crystal; symmetry; method; net non-4f magnetic moment [μB per formula unit]
Dy3FeGaS7; P63; DFT (r2SCAN); 0.00
Sm6IrBr10; P-1; r2SCAN+rVV10; 0.00
Pr3RuCl3; Pnma; r2SCAN+rVV10; 0.00